First-principles data

When L10 NiFe (110) (film thickness 8.7 Å) is calculated with optB86b-vdW, the total magnetic moment per atom is 1.7 μB/atom.